DFT-r2SCAN predicts that the (010) surface of IrSn4 (space group Ccce) (23.0 Å film) has a mean NN distance of 2.746 Å, a separation of the film's two opposite outermost atomic planes of 20.44 Å and a smallest interatomic separation of 2.701 Å.

r²SCAN+D3(BJ) predicts that a 2D form of platinum ditelluride (PtTe2) (space group C2/m) (2 layers) has an ionization potential of 4.54 eV.

DFT-PBEsol predicts that the (001) surface of Cu2NiSn4 (space group C2/m) (10.3 Å film) has a γ_surf of 0.78 J/m².

optB88-vdW gives I substituting for Br in a sheet of At2Br (1 in 12) (remark: doubtful) an EA of 5.32 eV.

MACE-MPA-0 (machine-learned potential) predicts that Ge2O6SnZn (space group C2/c) has a cell volume per atom of 15.4 Å^3/atom.

DFT-PBEsol gives AuCl2K (space group P6_3/mmc) a lowest zone-center optical phonon frequency (negative if imaginary) of 15.37 cm-1, an average high-frequency dielectric constant of 2.440, an isotropically averaged refractive index n(λ → ∞) of 1.562 and a birefringence (ne − no) of 0.246.

DFT-HSE06 gives a neutral P antisite on the Ge site in a sheet of germanium monophosphide (GeP) (48-atom cell) a workfunction of 4.10 eV.

DFT-r2SCAN predicts that the (0001) surface of In2Pd2Sc (space group P-3m1) (16.4 Å film) has a mean NN distance of 2.726 Å, a separation of the film's two opposite outermost atomic planes of 14.68 Å and a smallest interatomic separation of 2.684 Å.

DFT-r2SCAN predicts that Mo substituting for Sn in chalcopyrite cadmium tin diarsenide (1 in 8) has a net spin magnetisation per cell of 2 μB and a largest local magnetic moment (spin contribution) of 1.387 μB.

PET-MAD-S 1.6 (machine-learned potential) gives Cu3PtZn (space group C2/m) a VRH shear modulus G of 49.65 GPa, an E_VRH of 133.8 GPa, a ν (Hill average) of 0.347, a polycrystalline longitudinal elastic wave velocity vl of 4.245 km/s, a transverse acoustic velocity vT in polycrystalline form of 2.055 km/s and a ΘD (elastic) of 294.4 K.

DFT-r2SCAN gives Au substituting for Ru (site 1 of 2) in Al5RhRu4 (space group P4/mmm) (1 in 16) a D(E) averaged from about 0.4 eV below to about 0.4 eV above EF of 0.531 states/eV per atom.

SevenNet-0+D3(BJ) (machine-learned potential) gives N substituting for O (next to 1 Mg, 2 Sn and 1 Zn) in MgZn3Sn2O8 (space group C2/m) (1 in 16) a substitutional energy of 4.43 eV.

DFT-r2SCAN predicts that the (110) surface of Pb4Se3Te (space group P4/mmm) (9.3 Å film) has a γ_surf of 0.26 J/m².

MACE-MPA-0 (machine-learned potential) gives the (11-20) surface of CeCu2LiP2 (space group P-3m1) (7.9 Å film) a γ_surf of 1.04 J/m².

DFT-PBEsol gives Cl substituting for O (site 3 of 3) in Ba3KNb4O12 (space group P4/mmm) (1 in 24) a D(E) averaged from about 0.4 eV below to about 0.4 eV above EF of 0.244 states/eV per atom.

TASK predicts that the (110) surface of CN2Nb3 (space group P2_1) (8.8 Å film) has a workfunction of 3.18 eV.